1. Cs2Co2O5 (R32): r2SCAN+U+rVV10 density ρ 3.96 g/cm3